## (101)-oriented SiO₂ in the alpha-cristobalite phase with 4.9 surface F atoms per nm², etch step (*O)3SiF + ClF3(g) → (*O)2SiF2 + *OClF2 (ClF3 breaking the Si-O back bond), A_cell = 1.63 nm²
r2SCAN+rVV10 results
remark: so low a frequency is only rough
TS imaginary frequency (lower bound): 42 cm^-1

## TiN(100) (clean surface), tetrakis(dimethylamido)zirconium adsorbed on a full inhibitor layer of butanethiol (bound by BuSH → C4H9S* + ½ H2; 5.6 per nm²), 10 Pa gas pressure, 1.78 nm² cell
transition-state theory on rev-vdW-DF2//r2SCAN+rVV10 results
remark: not checked against measurements; the reference layer relaxed to a lower form; with estimated vibrations
log10 of the equilibrium fractional coverage by the intact molecule at 250 °C, ignoring reactions: -11.2

## BN (boron nitride) (space group No. 216), native nitrogen interstitial (Nᵢ), charge +1, spin 1, about D2d symmetry, nucleus: B with 4 N at 1.55 to 1.56 Å, 6.04 Å from the atom with the most spin, mean of 8 alike
DD-PBE0 on HSE06 geometries results
a_iso(¹¹B): 0.89 MHz
axial part b of the boron-11 hyperfine tensor (where A∥ = a + 2b): 0.07 MHz
nuclear quadrupole coupling constant of ¹¹B: 0.06 MHz
net spin within the atom's Voronoi cell: 0.001 electrons

## gas-phase reaction WBr6 + H2O → WBr5(OH) + HBr
transition-state theory on ωB97M(2)//PBE0-D3(BJ) results
remark: not checked against measurements; the barrier from the reactants' complex may be much higher
base-10 logarithm of the per-molecule reaction rate in s⁻¹ at 200 °C and p(co-reactant) = 100 Pa: -5.8
base-10 logarithm of the per-molecule reaction rate in s⁻¹ at 300 °C and p(co-reactant) = 100 Pa: -4.2
base-10 logarithm of the per-molecule reaction rate in s⁻¹ at 400 °C and p(co-reactant) = 100 Pa: -3.1